## H-Si(110) surface with each top Si atom singly terminated, etch step (*Si)(*SiH)SiF2 + HF(g) → (*Si)SiF3 + *SiH2 (HF breaking the Si-Si chain bond; once the site has reacted with 1 HF), 1.25 nm² slab model
transition-state theory on r²SCAN+rVV10 results
remark: this method missed its lab check on barriers
log10 of the rate of crossing the barrier in s⁻¹ (from the gas at 1 Torr, per free site, 25 °C): -11.5
log10 of the rate of crossing the barrier in s⁻¹ (from the gas at 1 Torr, per free site, 250 °C): -5.5
log10 of the rate of crossing the barrier in s⁻¹ (from the gas at 1 Torr, per free site, 600 °C): -2.2
log10 of the rate constant of crossing the barrier in s⁻¹ (from the adsorbed state, 25 °C): -6.5
log10 of the rate constant of crossing the barrier in s⁻¹ (from the adsorbed state, 250 °C): 1.1

## (101)-oriented α-cristobalite SiO2 with 4.9 single surface silanol groups per square nanometer, etch step (*O)Si(OH)3 + HF(g) → *OH + SiF(OH)3(g) (HF breaking the last Si-O back bond; once the site has reacted with 2 H2O), 1.63 nm² slab model
transition-state theory on r²SCAN+rVV10 results
remark: this method missed its lab check on barriers
log10 of the rate of crossing the barrier in s⁻¹ (from the gas at 1 Torr, per free site, 250 °C): -4.9
log10 of the rate of crossing the barrier in s⁻¹ (from the gas at 1 Torr, per free site, 600 °C): -2.2
log10 of the rate constant of crossing the barrier in s⁻¹ (from the adsorbed state, 25 °C): -10.9
log10 of the rate constant of crossing the barrier in s⁻¹ (from the adsorbed state, 250 °C): -1.0
log10 of the rate constant of crossing the barrier in s⁻¹ (from the adsorbed state, 600 °C): 4.3

## Ge(001)-(2×1)-Cl surface, reaction GeH4(g) + Cl* → H* + GeH3Cl(g) (exchange with a surface group; the two bonds swap partners) at a surface Ge atom, lateral cell area of 2.56 nm²
transition-state theory on ωB97M-V//r²SCAN+rVV10 results
remark: not checked against measurements
log10 of the rate of crossing the barrier in s⁻¹ (from the gas at 1 Torr, per free site, 300 °C): -7.2
log10 of the rate of crossing the barrier in s⁻¹ (from the gas at 1 Torr, per free site, 400 °C): -5.7
log10 of the rate of crossing the barrier in s⁻¹ (from the gas at 1 Torr, per free site, 500 °C): -4.5

## Si0.5Ge0.5(100)-(2×1), with one Cl on each dimer atom, etch step (*Ge)GeCl3 + Cl(g) → *Ge• + GeCl4(g) (Cl• breaking the last Ge-Ge back bond; once the site has reacted with 2 Cl2), at a site where one Ge atom starts bonded to Cl at 2.17, Cl at 2.17, Cl at 2.18, Ge at 2.57 Å, 1.22 nm² cell
transition-state theory on HSE06-D3(BJ)//r²SCAN+rVV10 results
remark: this method missed its lab check on barriers; a lower path may exist; includes the strain of a crowded layer; one random arrangement of the alloy; semilocal DFT tends to lower or remove radicals' barriers; without the halogen atom's spin-orbit coupling
log10 of the rate of crossing the barrier in s⁻¹ (from the gas at 1 Torr, per free site, 25 °C): 1.1
log10 of the rate of crossing the barrier in s⁻¹ (from the gas at 1 Torr, per free site, 250 °C): 2.4
log10 of the rate of crossing the barrier in s⁻¹ (from the gas at 1 Torr, per free site, 600 °C): 3.2

## H-terminated Si0.75Ge0.25(001)-(2×1) at the in-plane lattice parameter of Si (−1.0% strain), reaction PH3(g) + H* → PH2* + H2(g) (exchange with a surface group; the two bonds swap partners) at a surface Si atom, lateral cell area of 2.36 nm²
transition-state theory on HSE06-D3(BJ)//r²SCAN+rVV10 results
remark: not checked against measurements; one random arrangement of the alloy
log10 of the rate of crossing the barrier in s⁻¹ (from the gas at 1 Torr, per free site, 400 °C): -10.7
log10 of the rate of crossing the barrier in s⁻¹ (from the gas at 1 Torr, per free site, 600 °C): -7.5
log10 of the rate of crossing the barrier in s⁻¹ (from the gas at 1 Torr, per free site, 800 °C): -5.5
log10 of the rate of crossing the barrier in s⁻¹ (from the gas at 1 Torr, per free site, 1000 °C): -4.0
log10 of the rate constant of crossing the barrier in s⁻¹ (from the adsorbed state, 400 °C): -3.3
log10 of the rate constant of crossing the barrier in s⁻¹ (from the adsorbed state, 600 °C): 0.2

## β-phase Si3N4(0001) with surface group densities of 6.0 nm⁻² (NH2) and 6.0 nm⁻² (NH), reaction N-H* + MoF6 → N-MoF5* + HF (first ligand exchange), lateral cell area of 1.50 nm²
transition-state theory on rev-vdW-DF2//r²SCAN+rVV10 results
remark: r2SCAN+rVV10 missed its lab check on barriers; a lower path may exist
log10 of the rate of crossing the barrier in s⁻¹ (from the gas at 1 Torr, per free site, 100 °C): -1.1
log10 of the rate of crossing the barrier in s⁻¹ (from the gas at 1 Torr, per free site, 200 °C): -0.8
log10 of the rate of crossing the barrier in s⁻¹ (from the gas at 1 Torr, per free site, 300 °C): -0.5
log10 of the rate of crossing the barrier in s⁻¹ (from the gas at 1 Torr, per free site, 400 °C): -0.3
log10 of the rate constant of crossing the barrier in s⁻¹ (from the adsorbed state, 100 °C): 1.2
log10 of the rate constant of crossing the barrier in s⁻¹ (from the adsorbed state, 200 °C): 3.6

## bare wurtzite ZnO(10-10), etch step CHF3(g) → CHF2 (on 1 O) + F (on 2 Zn) (CHF3 breaking its C-F bond), 1.34 nm² cell
transition-state theory on RPBE//r²SCAN+rVV10 results
remark: not checked against measurements; a lower path may exist
log10 of the rate of crossing the barrier in s⁻¹ (from the gas at 1 Torr, per free site, 25 °C): -34.2
log10 of the rate of crossing the barrier in s⁻¹ (from the gas at 1 Torr, per free site, 250 °C): -18.6
log10 of the rate of crossing the barrier in s⁻¹ (from the gas at 1 Torr, per free site, 600 °C): -10.1